DFT results

DFT-LDA predicts that ZrO2 (Pca21) (remark: doubtful: it includes the strain energy of another functional's geometry) has a total energy relative to the CaF₂-type structure of -18.41 meV atom⁻¹.
optB88-vdW gives Mg2STe (P4/mmm) a calculated minimum direct band gap of 1.181 eV.
r2SCAN meta-GGA predicts that NiNaRb2F6 (Fm-3m, cubic) has a largest single-site spin moment (m_max) of 1.010 μB.
rev-vdW-DF2 predicts that CdI2-type cobalt bromide (spins alternating (0001) planes) has a magnetic moment of 0.00 Bohr magnetons per atom.
vdW-DF-C09 predicts that Cd4S3Te (P3m1, trigonal) (-2.4% biaxial strain in the (0001) plane) has an E_strained − E_unstrained of 8.439 meV atom⁻¹ and a mean in-plane stress σ∥ (positive = tensile) of -2.093 GPa.
LAK predicts that Sc2AlLaO6 (P4/mmm, tetragonal) (remark: doubtful: it includes the strain energy of another functional's geometry) has a formation enthalpy of -2.71 eV atom⁻¹.
RPBE gives Hf4Nb2CN5 (P-3m1) a DOS near EF (about ±0.4 eV) of 0.242 states/eV per atom.
DFT (PBE) predicts that rock-salt scandium bismuthide (+1% uniaxial strain along [111]) has a DOS near EF (about ±0.2 eV) of 0.196 states/eV per atom, an avg. Fermi velocity vF of 6.413 10⁵ m/s, an E_strained − E_unstrained of 0.499 meV atom⁻¹ and a σ (uniaxial, tension positive) of 0.574 GPa.